Simulation summary

Compound, Space group, Method, Frequency of the lowest Γ-point optical mode (negative values denote imaginary frequencies) [cm-1]
Ti2V4MoWGe4, Cm, MACE-MPA-0 (machine-learned potential), 46.01